Simulation summary

Measurements on Sn (I4/mmm) find a bulk modulus of 56.65 GPa (body-centered tetragonal, high-pressure phase, extrapolated to zero pressure, diamond anvil XRD). bct Sn (I4/mmm) was studied in LDA+SOC, where its bulk modulus equals 58 GPa.